First-principles data

crystal	space group	case	method	remark	substitution energy [eV]
WAlO₄	C2/m, monoclinic	Re_W, on 1 of 6 sublattice sites	r2SCAN meta-GGA	doubtful: two programs disagree under PBEsol	1.89
TaIr2Cu	I4/mmm	Pd substituting for Ir, 1 in 16	HSE06 hybrid DFT	-	-0.07